{"formula": "Rb2CaFe(CN)6", "sg": "Fm-3m", "xc": "r2SCAN", "density [g/cm³]": 2.19, "energy above competing phases [meV/atom]": 41, "cohesive energy [eV/atom]": 5.58}
{"formula": "Li2MnVO4", "sg": "Imma", "xc": "r2SCAN+rVV10", "density [g/cm³]": 4.33, "cohesive energy [eV/atom]": 5.27}